Simulation summary

Compound & Space group & Case & Method & Result \\
\hline
hexagonal BaPd6Ge4 (barium palladium germanide) & P-6m2, no. 187 & tin-on-germanium substitution (9-fold site), 1 of 12 replaced & hybrid DFT (HSE06) & density of states within about 0.4 eV of the Fermi level 0.345 states/eV per atom \\
hexagonal intermetallic FePb & P6/mmm, no. 191 & - & DFT-PBEsol & density of states within about 0.4 eV of the Fermi level 0.823 states/eV per atom; spin polarisation near the Fermi level -28.00 %; largest spin moment on one atom 2.291 μB \\
K2BaTa3O9 & P-3m1 & neutral K vacancy, 30-atom cell & DFT (LDA) & density of states within about 0.4 eV of the Fermi level 0.119 states/eV per atom \\
orthorhombic La2Rh4GaAs3 (lanthanum rhodium gallium arsenide) & C222, no. 21 & platinum-on-rhodium substitution (site 2 of 3), 1 of 12 replaced & DFT-PBEsol & density of states within about 0.4 eV of the Fermi level 0.654 states/eV per atom \\
monoclinic intermetallic Ru10CuRh5Pt4 & Cm, no. 8 & pair arrangement: intermediate & HISS & density of states within about 0.4 eV of the Fermi level 0.810 states/eV per atom \\
MgZr4InC2 & P-6m2 & Si substituting for In, 1 in 4 & hybrid DFT (HSE06) & density of states within about 0.4 eV of the Fermi level 0.395 states/eV per atom \\
cubic intermetallic TiAuCu2 & Fm-3m, no. 225 & - & DFT (LDA) & density of states within about 0.4 eV of the Fermi level 0.631 states/eV per atom \\
monoclinic V2Fe3S4 (vanadium iron sulfide) & Cm, no. 8 & - & DFT-PBEsol & density of states within about 0.4 eV of the Fermi level 0.799 states/eV per atom; spin polarisation near the Fermi level -15.21 %; largest spin moment on one atom 1.863 μB; energy of mixing from V5S4 and Fe5S4 in the I4/m structure 30.66 meV/atom \\